Simulation summary

With r2SCAN, we obtain for a-Zr0.9Dy0.1O1.95 in contact with 4H-SiC (remark: a learned potential made the glass) a density of the insulating layer of 5.564 g/cc and an insulator's high-frequency relative permittivity ε∞ of 4.423.
With r2SCAN, we obtain for a-Ge0.9Si0.1O2 in contact with Ge (remark: a learned potential made the glass; this method failed its lab check) a density of the insulating layer of 3.483 g/cc and an insulator's high-frequency relative permittivity ε∞ of 2.513.
Calculations on amorphous Sn0.8Al0.2O1.9 on 4H-SiC with r2SCAN (remark: a learned potential made the glass) yield a density of the insulating layer of 5.718 g/cc and an insulator's high-frequency relative permittivity ε∞ of 3.851.
Calculations on a-Ta0.8Mg0.2O2.2 in contact with GaN with r2SCAN (remark: a learned potential made the glass) yield a density of the insulating layer of 6.544 g/cc and an insulator's high-frequency relative permittivity ε∞ of 3.766.
Calculations on a-Hf0.6Ti0.4O2 in contact with Si with r2SCAN (remark: a learned potential made the glass; this method failed its lab check) yield a density of the insulating layer of 6.734 g/cc and an insulator's high-frequency relative permittivity ε∞ of 4.366.
With r2SCAN, we obtain for a-GaO1.29N0.14 in contact with GaN (remark: a learned potential made the glass) a density of the insulating layer of 5.039 g/cc and an insulator's high-frequency relative permittivity ε∞ of 3.616.
With r2SCAN, we obtain for amorphous Mg0.6Nb0.4O1.6 on GaN (remark: a learned potential made the glass) a density of the insulating layer of 3.786 g/cc and an insulator's high-frequency relative permittivity ε∞ of 3.483.
Calculations on a-AlTaO4 in contact with MoS2 monolayer with r2SCAN (remark: a learned potential made the glass; this method failed its lab check) yield a density of the insulating layer of 5.260 g/cc and an insulator's high-frequency relative permittivity ε∞ of 3.216.
With r2SCAN, we obtain for a-Hf0.6Nb0.4O2.2 in contact with MoS2 monolayer (remark: a learned potential made the glass; this method failed its lab check) a density of the insulating layer of 6.234 g/cc and an insulator's high-frequency relative permittivity ε∞ of 3.920.
Calculations on a-Ga0.6Hf0.4O1.7 in contact with Si with r2SCAN (remark: a learned potential made the glass; this method failed its lab check) yield a density of the insulating layer of 6.637 g/cc and an insulator's high-frequency relative permittivity ε∞ of 3.591.
With r2SCAN, we obtain for a-Al0.6Ge0.4O1.7 in contact with Si (remark: a learned potential made the glass; this method failed its lab check) a density of the insulating layer of 3.265 g/cc and an insulator's high-frequency relative permittivity ε∞ of 2.612.
With r2SCAN, we obtain for a-Be0.6Sr0.4O in contact with MoTe2 monolayer (remark: a learned potential made the glass; this method failed its lab check) a density of the insulating layer of 3.636 g/cc and an insulator's high-frequency relative permittivity ε∞ of 2.914.
With r2SCAN, we obtain for amorphous Si0.8Ga0.2O1.9 on Ge (remark: a learned potential made the glass; this method failed its lab check) a density of the insulating layer of 2.540 g/cc and an insulator's high-frequency relative permittivity ε∞ of 2.227.
Calculations on a-Er0.5Mg0.5O0.91N0.23 in contact with WSe2 monolayer with r2SCAN (remark: a learned potential made the glass; this method failed its lab check) yield a density of the insulating layer of 6.440 g/cc and an insulator's high-frequency relative permittivity ε∞ of 3.927.
With r2SCAN, we obtain for amorphous Ti0.6Al0.4O1.8 on Si (remark: a learned potential made the glass; this method failed its lab check) a density of the insulating layer of 3.137 g/cc and an insulator's high-frequency relative permittivity ε∞ of 3.793.
Calculations on amorphous Lu2Zr2O7 on SiGe with r2SCAN (remark: a learned potential made the glass; this method failed its lab check) yield a density of the insulating layer of 7.230 g/cc and an insulator's high-frequency relative permittivity ε∞ of 4.061.
Calculations on a-Si0.8Ba0.2O1.8 in contact with 4H-SiC with r2SCAN (remark: a learned potential made the glass) yield a density of the insulating layer of 2.911 g/cc and an insulator's high-frequency relative permittivity ε∞ of 2.315.
Calculations on a-Sr0.6Si0.4O1.4 in contact with 4H-SiC with r2SCAN (remark: a learned potential made the glass) yield a density of the insulating layer of 3.688 g/cc and an insulator's high-frequency relative permittivity ε∞ of 2.688.
Calculations on a-In2O3 in contact with InP with r2SCAN (remark: a learned potential made the glass; this method failed its lab check) yield a density of the insulating layer of 6.756 g/cc and an insulator's high-frequency relative permittivity ε∞ of 4.664.
Calculations on amorphous BeHfO3 on 4H-SiC with r2SCAN (remark: a learned potential made the glass) yield a density of the insulating layer of 7.036 g/cc and an insulator's high-frequency relative permittivity ε∞ of 3.651.
With r2SCAN, we obtain for a-La0.8Al0.2O1.5 in contact with GaN (remark: a learned potential made the glass) a density of the insulating layer of 5.614 g/cc and an insulator's high-frequency relative permittivity ε∞ of 3.909.
With r2SCAN, we obtain for a-Zr0.8La0.2O1.38N0.35 in contact with GaN (remark: a learned potential made the glass) a density of the insulating layer of 5.497 g/cc and an insulator's high-frequency relative permittivity ε∞ of 5.028.
With r2SCAN, we obtain for a-Ga0.7Zr0.3O1.41N0.16 in contact with GaN (remark: a learned potential made the glass) a density of the insulating layer of 5.002 g/cc and an insulator's high-frequency relative permittivity ε∞ of 3.871.
With r2SCAN, we obtain for a-Si0.6Er0.4O1.8 in contact with MoS2 monolayer (remark: a learned potential made the glass; this method failed its lab check) a density of the insulating layer of 4.828 g/cc and an insulator's high-frequency relative permittivity ε∞ of 2.754.